Simulation summary

Q: What does rev-vdW-DF2 give for gaseous BiNi(thd)2(hfac)3 (from the crystal, s.g. P-1, 2 f.u./primitive cell, disorder removed (ordered model))?
A: The dipole moment is 13.09 D, the mean Ni-O bond length is 2.019 Å and the mean Bi-O bond length is 2.413 Å.

Q: What does ωB97M-V without VV10//ωB97X-D3(BJ) give for gaseous LaH(OiPr)2 (name: hydridodiisopropoxolanthanum)?
A: The dipole moment is 4.44 D.

Task: estimate the ωB97X-D3(BJ) result for gaseous TiCp(OH)3.
Answer: dipole moment 2.14 D

Task: estimate the ωB97X-D3(BJ) result for gaseous Al(CH3CH(CH3)O)(CH3)Br.
Answer: dipole moment 1.18 D

Task: estimate the ωB97M-V without VV10//ωB97X-D3(BJ) result for gaseous SeCl(OtBu) (name: (tert-butoxo)chloroselenium).
Answer: dipole moment 2.50 D

Task: estimate the ωB97X-D3(BJ) result for gaseous Ru(MeCp)(CH3).
Answer: dipole moment 1.32 D

Q: What does ωB97M-V without VV10//ωB97X-D3(BJ) give for gaseous Hf(SiH3)(NMe2)3 (name: tris(dimethylamido)(silyl)hafnium)?
A: The dipole moment is 3.82 D.

Q: What does rev-vdW-DF2 give for gaseous Bi(C9H18NSe2)3 (C9H18NSe2 has SMILES CCCCN(CCCC)C(=[Se])[Se-]) (from the crystal, s.g. P-1, 4 f.u./primitive cell, disorder removed (ordered model))?
A: The dipole moment is 3.13 D and the mean Bi-Se bond length is 2.940 Å.

Task: estimate the ωB97X-D3(BJ) result for gaseous In(C2H5)2Cl.
Answer: dipole moment 3.81 D

Task: estimate the ωB97X-D3(BJ) result for gaseous Ta(SiHClF)F4.
Answer: dipole moment 1.28 D

Task: estimate the ωB97X-D3(BJ) result for gaseous Ti(SiCl3)(CH3)Cl2.
Answer: dipole moment 2.70 D

Q: What does ωB97X-D3(BJ) give for gaseous Mo(OH)3Cl?
A: The dipole moment is 0.33 D.

Task: estimate the rev-vdW-DF2 result for gaseous YbC10H12N, the monomer of Yb2(C5H5)4(NH2)2 (from the crystal with space group I222).
Answer: dipole moment 0.26 D and lowest harmonic wavenumber 6 cm-1

Task: estimate the ωB97X-D3(BJ) result for gaseous CH3N(CH3)Si(GeH3)(N(CH3)2)N(CH3)CH3.
Answer: dipole moment 1.85 D

Task: estimate the ωB97X-D3(BJ) result for gaseous WBr4F.
Answer: dipole moment 0.65 D

Task: estimate the rev-vdW-DF2 result for gaseous Fe(C10H16NO2)(hmds) (C10H16NO2 has SMILES CC([O-])=CC(C)=NCC1CCCO1) (from the crystal structure (P21/c, Z = 4, primitive cell)).
Answer: dipole moment 5.93 D, mean Fe-O bond length 2.064 Å and mean Fe-N bond length 1.958 Å

Task: estimate the ωB97X-D3(BJ) result for gaseous Nb(SiH2Cl)CpCl(CO)3.
Answer: dipole moment 7.00 D